When Ba2CrMn2P2O2 [I4/mmm] (start: r²SCAN) is calculated with spin-polarised G₀W₀@r2SCAN (with PBEsol+U's spin-orbit coupling added), the QP gap E_g (G0W0/r2SCAN, with spin-orbit interaction) is 1.11 eV, the conduction band edge spin splitting (r2SCAN+G0W0 with SOC) is 0.00 eV and the E(lowest empty d) − E_CBM (G₀W₀/r²SCAN + SOC) is 0.00 eV.
When 2H-CuFeO2 [P63/mmc] (start: r²SCAN) is calculated with spin-polarised G₀W₀@r2SCAN (with PBEsol+U's spin-orbit coupling added), the QP gap E_g (G0W0/r2SCAN, with spin-orbit interaction) is 1.25 eV, the conduction band edge spin splitting (r2SCAN+G0W0 with SOC) is 0.00 eV and the E(lowest empty d) − E_CBM (G₀W₀/r²SCAN + SOC) is 0.00 eV.